Computed values

## tetragonal Cu4PdSi3Sr2 in P-4m2, #115
DFT (r2SCAN) results
ΔH_f: -0.33 eV/atom

## orthorhombic AsNa2S4Tl in Pmn21, #31
r2SCAN+rVV10 results
ΔH_f: -0.71 eV/atom

## orthorhombic InSc in Cmcm, #63
DFT (r2SCAN) results
ΔH_f: -0.44 eV/atom

## orthorhombic AlGe3La2 in Pmm2, #25
DFT (r2SCAN) results
ΔH_f: -0.73 eV/atom

## tetragonal Fe4Ni15Sn in P4/mmm, #123
DFT (r2SCAN) results
ΔH_f: -0.12 eV/atom

## triclinic KS3Te in P-1, #2
r2SCAN+rVV10 results
ΔH_f: -0.52 eV/atom

## monoclinic NiP2Sr2 in C2/m, #12
DFT (r2SCAN) results
ΔH_f: -1.04 eV/atom

## monoclinic C15H17O4P in P21, #4
r2SCAN+rVV10 results
ΔH_f: -0.33 eV/atom